DFT results

* MgSe<sub>0.8125</sub>Te<sub>0.1875</sub>/ZnSe<sub>0.375</sub>Te<sub>0.625</sub> interface, (001) orientation, at the in-plane lattice constant of InP: HSE06 + spin-orbit coupling conduction band lineup (second layer measured from the first layer) -0.070 eV, valence band lineup (first layer measured from the second layer) -0.942 eV, theoretical band gap of the first layer 2.869 eV, theoretical band gap of the second layer 1.857 eV
* TiC/AlN(10-10) metal-semiconductor junction: r2SCAN with HSE06 band edges (remark: this method failed its lab check) electron injection barrier 2.13 eV, hole injection barrier 3.48 eV
* TiAl(101)/rock salt-type NaF(001) interface: r2SCAN+rVV10 (remark: this method failed a lab check: a work of adhesion's change between two substrates) reversible work per unit area to separate the interface into two free surfaces 0.47 J m-2, adhesion work (no more than twice the surface energy of the metal) 0.47 J m-2, equilibrium contact angle 140 deg
* 2D heterostructure HgI<sub>2</sub>/MoSSe: r2SCAN+rVV10 with HSE06 band edges (remark: this method failed a lab check: barrier for holes) valence band lineup (bottom layer measured from the top layer) 0.848 eV
* crystalline WAlN2 on amorphous ZrO2 with 2 O/nm² between them: r2SCAN with HSE06 band edges (remark: a learned potential made the glass; doubtful) hole injection barrier 4.138 eV
* Gd<sub>3</sub>Si<sub>5</sub>/Si(001) metal-semiconductor junction, with segregated Te: r²SCAN areal energy density of the interface 0.92 J m-2
* Co(0001)/rock salt-type TiC(110) interface: r2SCAN+rVV10 interlayer distance at the interface 1.51 angstrom
* film of Mo<sub>3</sub>Ag on a-SiO<sub>2</sub>: r²SCAN (remark: a learned potential made the glass) effective work function (EWF) 3.963 eV, work function of the separated electrode 3.995 eV, unrelaxed work of adhesion 0.724 J m-2
* Hf in place of Si at the interface of SiO2 on Si(001), graded model, 1.69×10¹⁴ per cm²: HSE (remark: a nearly equal site gives another shift; an idealized interface; this method failed its lab check) solute segregation energy ΔE<sub>seg</sub> referenced to a bulk-like site in Si -3.74 eV, ΔV<sub>dopant</sub> (electron energy, SiO<sub>2</sub> − Si) 0.41 eV
* 1L-BiOCl in contact with Pt(110): r2SCAN+rVV10 with HSE06 band edges (remark: this method failed a lab check: a barrier's change between two contacts, against spectra) hole injection barrier 3.374 eV
* Na<sub>3</sub>OCl(100)/CaO<sub>2</sub>(001): r2SCAN+rVV10 with HSE06 band edges valence band lineup (film measured from the substrate) -0.26 eV, conduction band lineup (film measured from the substrate) -1.71 eV
* film of Ca<sub>2</sub>SiO<sub>4</sub>(100) on InGaP<sub>2</sub>(100) [zincblende (110)]: r2SCAN+rVV10 work per unit area to separate the interface into two free surfaces 0.60 J m-2, minimum interfacial distance 2.28 angstrom, interface dipole -2.09 eV
* Sc3CoC4 on Si(001): r2SCAN with HSE06 band edges (remark: this method failed its lab check) electron injection barrier 0.24 eV, hole injection barrier 0.88 eV
* GaAs(110)/CuGaSe<sub>2</sub>(110): r2SCAN+rVV10 (remark: this method missed its lab check) conduction band lineup (film measured from the substrate) 0.29 eV
* VPd<sub>3</sub>/Ge(001) metal-semiconductor junction: r2SCAN with HSE06 band edges (remark: this method failed its lab check) electron injection barrier 0.60 eV, hole injection barrier 0.06 eV
* TaSi<sub>2</sub>/AlGaN<sub>2</sub>(000-1) metal-semiconductor junction: r2SCAN with HSE06 band edges (remark: this method failed its lab check) electron injection barrier 0.89 eV, hole injection barrier 3.30 eV